Simulation summary

| Crystal | Symmetry | Case | Functional | Remark | Defect formation energy [eV] |
|---|---|---|---|---|---|
| Sc3IrO7 | C2221 | neutral O vacancy (site 4 of 5), 44-atom cell, from the pure elements | PBEsol | not the ground state; doubtful: the cells may be in different spin or electronic states, so their differences needn't come from the stated change | 1.97 |
| trigonal BiRu2O6 | P-31m, #162 | neutral Bi self-interstitial (Bi_i), 27-atom cell, μi = μi(pure element) | TPSS | doubtful: it includes the strain energy of another functional's geometry | 1.19 |
| orthorhombic Al2CuAg2 | Imm2, #44 | neutral Cu-on-Ag antisite (CuAg) (next to 6 Ag, 2 Al and 4 Cu), 35-atom cell, μi = μi(pure element) | LDA | doubtful: it includes the strain energy of another functional's geometry | 0.36 |
| Ca2PtAu | Amm2 | neutral Ca-on-Au antisite, 24-atom cell, from the pure elements | LDA | doubtful: it includes the strain energy of another functional's geometry | 1.54 |
| monoclinic RhBa4O | P2/m, #10 | neutral Rh vacancy (VRh), 24-atom cell, μi = μi(pure element) | PBEsol | - | 0.66 |
| orthorhombic Al5GaN6 | Amm2, #38 | neutral Ga vacancy (VGa), 48-atom cell, μi = μi(pure element) | SCAN+rVV10 | doubtful: it includes the strain energy of another functional's geometry | 5.99 |
| Ti2SiAs3 | P-4m2 | neutral As-on-Si antisite, 48-atom cell, from the pure elements | MACE-MPA-0 (machine-learned potential) | - | 0.32 |
| monoclinic Zn9Mg2Sr | C2/m, #12 | neutral interstitial He atom (He_i), 36-atom cell, μi = μi(pure element) | GAM | doubtful: it includes the strain energy of another functional's geometry | 2.01 |
| monoclinic ordered GaSe0.5S0.5 | Cm, #8 | neutral Se vacancy (VSe) (site 3 of 3), 36-atom cell, μi = μi(pure element) | rVV10 | - | 2.45 |
| tetragonal Pd9Cr2Sb | P4/mmm, #123 | neutral Pd vacancy (VPd) (site 2 of 4), 24-atom cell, μi = μi(pure element) | AM05 | doubtful: it includes the strain energy of another functional's geometry | 2.00 |
| Ge3C2 | Imm2 | neutral Ge vacancy (next to 2 C), 30-atom cell, Ge-rich | HSE06 | doubtful: it includes the strain energy of another functional's geometry | 1.26 |
| Ca5TaN4F2 | Amm2 | neutral N vacancy (4-fold site), 36-atom cell, from the pure elements | HSE06 | doubtful: it includes the strain energy of another functional's geometry | 2.76 |
| monoclinic AlGa2Sb3 | Cm, #8 | neutral Sb vacancy (VSb) (next to 1 Al and 3 Ga), 36-atom cell, μi = μi(pure element) | SevenNet-0 (machine-learned potential) | - | 2.05 |
| tetragonal ordered CdS0.5Se0.5 | I4_1/amd, #141 | neutral Se vacancy (VSe), 32-atom cell, μi = μi(pure element) | r2SCAN | - | 2.52 |
| hexagonal GaNb4C2P | P-6m2, #187 | neutral Nb self-interstitial (Nb_i), 32-atom cell, μi = μi(pure element) | r2SCAN+rVV10+SOC | doubtful: it includes the strain energy of another functional's geometry | 1.34 |
| Hf4GeC2S | P-6m2 | neutral C interstitial, 32-atom cell, from the pure elements | rMS-RPBEl | doubtful: it includes the strain energy of another functional's geometry | 1.11 |
| tetragonal SnRhIrHf | I-4m2, #119 | neutral Sn vacancy (VSn), 32-atom cell, μi = μi(pure element) | HSE06 | doubtful: it includes the strain energy of another functional's geometry | 2.22 |
| orthorhombic Hg2Cd2MgS5 | Imm2, #44 | neutral Hg vacancy (VHg) (site 2 of 2), 30-atom cell, μi = μi(pure element) | GAM | doubtful: it includes the strain energy of another functional's geometry | 2.46 |
| SrAlSiN3 | P21 | neutral Al-on-Sr antisite, 48-atom cell, from the pure elements | LDA | doubtful: it includes the strain energy of another functional's geometry | 2.74 |
| triclinic Sn3PdBa3 | P-1, #2 | neutral interstitial H atom (H_i), 28-atom cell, μi = μi(pure element) | PBEsol | - | -0.33 |
| Ti4V2C3N3 | P4mm | neutral Ti vacancy (site 2 of 4), 48-atom cell, from the pure elements | PBEsol | - | 6.55 |
| tetragonal Al2Pt9Mg | P4/mmm, #123 | neutral Mg-on-Pt antisite (MgPt) (site 2 of 4), 48-atom cell, μi = μi(pure element) | rev-vdW-DF2 | doubtful: it includes the strain energy of another functional's geometry | -0.93 |
| hexagonal Cr2Mo | P6_3/mmc, #194 | neutral Cr-on-Mo antisite (CrMo), 36-atom supercell, Cr-rich conditions | MACE-MPA-0 (machine-learned potential) | - | 0.76 |
| rhombohedral SnInNi3Se2 | R-3m, #166 | neutral Se vacancy (VSe), 28-atom cell, μi = μi(pure element) | PBEsol | - | 2.06 |
| orthorhombic PbCsI3 | Cmcm, #63 | neutral I-on-Pb antisite (IPb), 30-atom cell, μi = μi(pure element) | r2SCAN+rVV10 | doubtful: it includes the strain energy of another functional's geometry | 3.01 |
| V2Te3 | R-3c | neutral V interstitial, 30-atom cell, Te-rich | r2SCAN | - | 0.14 |
| Ta3NbW2C3 | P3m1 | neutral Ta interstitial, 36-atom cell, from the pure elements | r2SCAN | - | 9.08 |
| rhombohedral Ge5S2Se2Te | R3m, #160 | neutral Se-on-S antisite (SeS) (site 1 of 2), 40-atom cell, μi = μi(pure element) | PBEsol | - | 0.06 |
| orthorhombic AlTi3C | Cmcm, #63 | neutral Al self-interstitial (Al_i), 30-atom cell, μi = μi(pure element) | HSE06 | doubtful: it includes the strain energy of another functional's geometry | 2.94 |
| trigonal ordered CdS0.25Se0.75 | P3m1, #156 | neutral S vacancy (VS) (site 2 of 2), 48-atom cell, μi = μi(pure element) | PBEsol | - | 2.80 |
| Fe15Pd | Pm-3m | neutral Pd-on-Fe antisite (site 1 of 4), 32-atom cell, Fe-rich | PBEsol | - | 0.22 |
| monoclinic CdTlNaTe2 | C2/m, #12 | neutral interstitial Li atom (Li_i), 30-atom cell, μi = μi(pure element) | r2SCAN+SOC | doubtful: it includes the strain energy of another functional's geometry | -0.13 |